According to r²SCAN+U, NaAg3Bi2Ni4V6O24 (C2/c) (remark: the magnetic order is undecided) has a net moment of 0.0 μB per atom.
As measured, MoO3 (Pnma) has a band gap of 3.1 eV (n-type). At the HSE level, MoO3 (Cm) shows a theoretical band gap of 2.9 eV.